Computed values

Y- and H-doped o-HfO2 (Pca2₁), Y on 3.12% of cation sites and H on 1.56% of anion sites, zero stress, single Hf31YO63H SQS cell, homogeneous polarization switching with polar and spacer layers interchanged
functional: DFT (PBEsol)
remark: not checked against measurements
energy of the polarization-reversed state with respect to the starting state, for a fixed dopant arrangement: 10.3 meV per formula unit
P_s along c (ΔP/2): 52.9 μC/cm²

Ni2Si in Pnma, orthorhombic, Ga_Si
functional: r2SCAN meta-GGA
remark: not checked against measurements
dissolution energy of Ga with elemental bulk Ga and Si as reference states: 0.47 eV

α-cristobalite SiO2(101) surface with 4.9 Si-CH3 groups per nm², etch step (*O)3Si(CH3) + HF(g) + NH3(g) → (*O)3SiF + CH4(g) + NH3(g) (HF replacing CH3, with NH3 as the proton's relay), simulation box with 1.63 nm² in-plane area
functional: HSE06-D3(BJ)//r²SCAN+rVV10
remark: not checked against measurements
total adsorption energy of the two co-adsorbed reactants (negative for exothermic adsorption): -0.94 eV
reaction energy from separated reactants to separated products: -1.50 eV
reaction energy ΔE_r (free reactants to adsorbed products, desorption excluded): -1.90 eV
total desorption energy of the two gaseous products: 0.41 eV

antiferrodistortive TiSrO3, Co_Ti, total spin moment of 2 μB in the +1 charge state and 1 μB in the 0 charge state
functional: r2SCAN meta-GGA
remark: the same atoms are lower as another defect; the spin is unsure; depends on the cell's size; may include a distortion of the host itself; such values missed their lab check
1D effective phonon energy ħΩ, charge +1, +1/0 CCD: 31 meV
E_rel (q = 0, from the q = +1 geometry): 0.80 eV
mean number of phonons emitted (Huang–Rhys factor) on relaxing in charge state 0 from the charge +1 geometry: 19
1D effective phonon energy ħΩ, charge 0, +1/0 CCD: 31 meV
PL FWHM (0 K, electron capture, initial charge +1): 0.49 eV

P-for-Si substitution near the Si4O5N2/Si(001) interface, 1.6 Å into the amorphous Si4O5N2 from interface 2, at a site bonded to 1 N + 3 O, Fermi level at the VBM of Si, against black P and Si
functional: HISS
remark: one site in one model; includes a wider rearrangement of the stack; not checked against measurements
formation energy, charge state 0: 3.93 eV
formation energy, charge state -1: 5.67 eV

reaction ScBr3* + SiH3* → ScBr2* + SiH3Br* on Sc/Si-terminated ScSi(010) (axes c < a < b)
functional: RPBE//rev-vdW-DF2
remark: this method puts whole depositions too far uphill
ΔE of reaction with adsorbates at infinite separation: 1.76 eV

non-crystalline In–Ga–Zn oxide with [In]:[Ga]:[Zn] = 5:1:3, O atom (bonded to 4 In; 3.16 Å from the defect) at interstitial H (charge -1; as H on metal; nearest metals In at 1.8 Å, In at 2.0 Å, Zn at 2.5 Å, Zn at 2.7 Å and In at 2.9 Å)
functional: LAK on r²SCAN geometries
remark: such values missed their lab check; a learned potential made the glass; usually not the lowest form at this charge
nuclear quadrupole coupling constant C_Q of ¹⁷O: -1.35 MHz

a-GaZnO (Ga:Zn = 2:1), Zn atom (bonded to 4 O at 1.89 to 2.12 Å), melt-quench model no. 5, without defects
functional: r²SCAN with semicore states
remark: such values missed their lab check; a learned potential made the glass
⁶⁷Zn quadrupolar coupling constant C_Q: 25.4 MHz

H-passivated GaN(0001) (2×2) surface with N adatoms, reaction SiH2Cl2(g) + H* → SiH2Cl* + HCl(g) (exchange with a surface group; the molecule's Cl atom bonds to the surface group's H atom, and the rest of the molecule stays on the surface) at a surface N adatom, slab model with a 1.05 nm² lateral cell
functional: HSE06-D3(BJ)//r²SCAN+rVV10
remark: not checked against measurements; a higher saddle may lie on the way; the saddle covers only a later part of the step; the saddle may be that of another motion
activation energy from the start of the reaction path: 2.54 eV
E_TS relative to separated reactants: -0.73 eV
effective energy barrier including the desorption step (largest climb from any state to any later state): 2.98 eV

reaction SiH3N(CH3)2* → SiH2N(CH3)2* + H* on Ru/Si-terminated CsCl-type RuSi(110) with 6.2 CO per nm² preadsorbed, slab area 0.97 × 10⁻¹⁴ cm² per cell
functional: rev-vdW-DF2
remark: this method missed its lab check on clean surfaces' barriers; the surface itself rearranges; an adsorbed state may be short-lived
intrinsic activation energy of the surface step, from the adsorbed reactant: 0.60 eV

amorphous HfO2 with 6.7 F atoms/nm², P atom (bonded to 3 H, and to Hf of the surface) of intact adsorbed PH3, coverage 0.84 × 10¹⁴ cm⁻²
functional: r²SCAN+rVV10
remark: one small patch, and a learned potential made the glass; the surface is metastable, as it has a lower form; a bond of the surface opens
bond length d(P-H): 1.41 angstrom
P–Hf(surf) bond length: 2.83 angstrom
height above the topmost non-hydrogen atom of the adsorbate-free surface: 0.0 angstrom

O vacancy with 2 N in place of 2 O beside it near the interface of monoclinic HfO2(001) on amorphous SiO2, 0.7 Å from interface 1 in m-HfO2
functional: r2SCAN meta-GGA
remark: one site in one model; involves a charge at which two N have bonded as N2 or its anion; the defect moves or rebonds away from this site; a nearby site is lower; a lower state of another sort isn't counted; the same calculation in HSE06 missed its lab check
E_t − E_V (+5/+2, m-HfO2): 0.78 eV

lone W adatom on the Mg-alloyed Mo(110) surface, with Mg in 25% of top-layer sites
functional: transition-state theory on r²SCAN+rVV10
remark: not checked against measurements; the added element's arrangement is assumed
jump rate per path along the easiest diffusion direction at 25 °C: 2.1e-27 s⁻¹
jump rate per path along the easiest diffusion direction at 100 °C: 1.8e-19 s⁻¹
jump rate per path along the easiest diffusion direction at 250 °C: 2e-10 s⁻¹
jump rate per path along the easiest diffusion direction at 400 °C: 2e-05 s⁻¹

LaCl3 (10-10) surface, reaction La* + 3 Cl* + 2 CH3COOH(g) → La vacancy + LaCl(CH3COO)2(g) + 2 HCl(g) at a top La atom (originally bonded to 8 Cl), periodic surface cell, 1.96 nm² in area
functional: HSE06-D3(BJ)//r²SCAN+rVV10
remark: r2SCAN+rVV10 missed its lab check on which materials etch
ΔE_overall per atom removed: 4.73 eV

a-GaZnO (Ga:Zn = 1:2), O atom (bonded to 1 Ga and 3 Zn; 3.54 Å from the defect) at an O vacancy holding two H (charge +2; as one H on metal and a hydroxyl; the missing O was bonded to 1 Ga and 3 Zn; nearest metals Ga at 1.7 Å, Zn at 2.3 Å, Zn at 2.8 Å, Zn at 3.0 Å and Zn at 3.4 Å)
functional: r2SCAN meta-GGA
remark: not checked against measurements; a learned potential made the glass; without the cell's charged background, about 0.2 eV higher per unit of positive charge; with the core hole its sign may differ
initial-state O 1s core-level shift (CLS) from the mean O binding energy in the defect-free film: 0.43 eV
initial-state O 1s core-level shift (CLS) from the same atom's binding energy in the pristine structure: 0.13 eV

otherwise bare GaP(110) surface, reaction H2(g) + CH3* → H* + CH4(g) (exchange with a surface group; the molecule's H atom bonds to the surface group's C atom, and the rest of the molecule stays on the surface) at a surface Ga atom, next to one H-capped P atom, supercell area 1.25 nm²
functional: RPBE//r²SCAN+rVV10
remark: not checked against measurements
reaction energy from separated reactants to separated products: -0.24 eV
energy of reaction with all products still adsorbed, relative to the isolated reactants: -0.07 eV
desorption energy E_des of the gaseous product: -0.17 eV

(0001) surface of β-Si3N4 bearing 6.0 NH2 and 6.0 NH per square nanometer, gain peak (mostly the antisymmetric N-H stretch of hydrogen-bonded NH2 bonded to Si) in the infrared difference spectrum (after less before, reacting groups only, field normal to the surface, 20 cm-1 line width) of the step Ru(chd)(CO)3 → Ru(chd)(CO)2* + CO (chd = 1,3-cyclohexadiene), computational cell 1.5 nm² in area
functional: r²SCAN+rVV10
remark: not checked against measurements; the product may have lower forms
ΔI_IR gained per cell (equal-height single line): 33 km/mol

the reaction MeCpH* → (MeCp)* + H* on Si-terminated ZrSi2(021) (axes c < a < b), MeCpH: 1-methylcyclopentadiene
functional: r²SCAN+rVV10//rev-vdW-DF2
remark: not checked against measurements
ΔE of reaction with adsorbates at infinite separation: -0.12 eV

Cd single atom on pristine GaS monolayer, free-standing, where the adatom comes to rest
functional: r²SCAN+rVV10
remark: this method missed its lab check
d_⊥ from the sheet mid-plane: 5.41 angstrom

a-InZnO (In:Zn = 2:1), O atom (bonded to 2 In and 1 Zn at 1.93 to 2.12 Å) (the higher in coupling of 2 such), melt-quench model no. 8, without defects
functional: r²SCAN with semicore states
remark: such values missed their lab check; a learned potential made the glass
nuclear quadrupole coupling constant C_Q of ¹⁷O: 4.82 MHz

clean Ir(111), Mo atom (in Cl2MoO; bonded to O and 2 Cl, and to 2 Ir of the surface) of the adsorbed product of the step MoO2Cl2 → MoOCl2* + O*, coverage 0.98 × 10¹⁴ cm⁻²
functional: r²SCAN+rVV10
remark: the product may have lower forms
bond length d(Mo-O): 1.74 angstrom
shortest Mo–Cl bond length: 2.26 angstrom
longest Mo–Cl bond length: 2.34 angstrom
shortest Mo–Ir bond length to the surface: 2.37 angstrom
maximum Mo–Ir bond distance to the substrate: 2.73 angstrom
height above the topmost non-hydrogen atom of the adsorbate-free surface: 2.1 angstrom

h-BN, (C_B + Mg_B) complex, charge state 0, C1 symmetry, experimental lattice parameters
functional: HSE06 hybrid DFT
minimum C-N bond distance at the defect site: 1.300 angstrom

non-crystalline In–Ga–Zn oxide with [In]:[Ga]:[Zn] = 10:1:1, O atom (bonded to 4 In at 2.12 to 2.24 Å) (the higher in coupling of 2 such), melt-quench model no. 5, without defects
functional: LAK on r²SCAN geometries
remark: such values missed their lab check; a learned potential made the glass
nuclear quadrupole coupling constant C_Q of ¹⁷O: 1.59 MHz

a-InZnO (In:Zn = 1:2), O atom (bonded to 3 In and 1 Zn at 2.00 to 2.20 Å), melt-quench model no. 4, without defects
functional: LAK on r²SCAN geometries
remark: such values missed their lab check; a learned potential made the glass; the sign means little, as η is near 1
nuclear quadrupole coupling constant C_Q of ¹⁷O: 1.95 MHz

reaction in water in which H2O2, acting with HCl, oxidizes the Ge–Si bond of Ge(OH)3-SiH3 (a molecular model of SiGe), stepwise oxidation by 1 molar preassociated etchant with 3 added explicit waters
functional: LC-ωPBE-D3(BJ)/SMD//B3LYP-D4
remark: this method missed its lab check; the change with temperature is unreliable; ωB97M-V's barriers for Ge and SiGe are far above those from measured etch rates
log10 k (Eyring, per bond, k in s⁻¹, 80 °C, 1 M preassociated etchant): -3.4

c-CH2CH2CH2CH2CHCH on RuAl(110) with mixed Al/Ru termination
functional: detailed balance with unit sticking on r²SCAN+rVV10//rev-vdW-DF2
remark: the same calculation in rev-vdW-DF2 missed its lab check on binding energies; the slab's lower magnetic state isn't used
log10 of the thermal desorption rate constant k_des in s⁻¹ at 200 °C: 2.2
log10 of the thermal desorption rate constant k_des in s⁻¹ at 300 °C: 4.8
log10 of the thermal desorption rate constant k_des in s⁻¹ at 400 °C: 6.5

excess K atom in non-crystalline Ni55W45, relaxation started from the biggest holes in the network, averaged over sites
functional: RPBE on r²SCAN geometries
remark: the same calculation in r2SCAN missed its lab check; a learned potential made the glass; other atoms move most in some hops; single hops understate the barrier to diffusion
minimum migration energy for one hop: 1.91 eV

corundum (Al2O3), W_i, total spin moment of 2 μB in the +2 charge state and 1 μB in the +1 charge state
functional: HISS
remark: this method missed its lab check
transition level ε(2+/+) measured from the VBM: 6.24 eV
transition level ε(2+/+) measured down from the CBM: 3.21 eV

chlorine-passivated Si0.5Ge0.5(100)-2×1 surface with a single Cl bonded to every dimer atom, etch step (*Si)SiCl3 + *Ge-Cl → *Si-*Ge + SiCl4(g), where the two that stay were already bonded before the step (SiCl4 leaving, with a neighbour's Cl; once the site has reacted with 2 HCl), initial-state bond distances at the Si site: 2.04, 2.04 and 2.04 Å to Cl, 2.38 Å to another Si, with the 2.38 Å bond breaking, surface cell of 1.22 nm²
functional: HSE06-D3(BJ)//r²SCAN+rVV10 with a ωB97M-V cluster correction
remark: r2SCAN+rVV10 missed its lab check on desorption; includes the strain of a crowded layer; may include the relief of strain in an etched pit; one random arrangement of the alloy
reaction energy (products separated): 0.84 eV
desorption energy of the gas-phase product: 0.29 eV

SiCl4* → SiCl3* + Cl* on Si-terminated tetragonal MoSi2(112) with 8.1 Cl/nm² preadsorbed, slab area 1.24 × 10⁻¹⁴ cm² per cell
functional: optB88-vdW//rev-vdW-DF2
remark: the same calculation in rev-vdW-DF2 missed its lab check on clean surfaces' barriers; the layer has a lower arrangement that the search missed; the saddle has no imaginary mode on a rigid slab; the surface itself rearranges; the layer rearranges into a higher form than its reference, and a lower one may exist; may include a further rebuilding of the surface; the saddle is mainly another motion than the bond's breaking
E_TS relative to the gas-phase reactant: 1.99 eV
TS energy shift, covered minus clean surface, gas-referenced: 1.64 eV

missing nitrogen atom with 2 added fluorine atoms near the Al0.25Ga0.75N(0001)/Al2O3 interface, in the Al0.25Ga0.75N, 1.5 Å away from interface 1 with Al2O3, gallium face (0001)
functional: HISS
remark: one site in one model; shallow levels aren't counted; includes a wider rearrangement of the stack
most stable defect charge state with the Fermi energy at the valence-band maximum of Al0.25Ga0.75N: 1 e
charge state with the lowest formation energy for E_F at the CBM of Al0.25Ga0.75N: -1 e

HfZrO4 in Pc, Si on Hf's site, net spin 0 μB at charge 0 and 1 μB at charge -1, in a metastable form at charge 0
functional: HISS
remark: this method missed its lab check
transition level ε(0/-) measured from the VBM: 5.50 eV
transition level ε(0/-) measured down from the CBM: 0.99 eV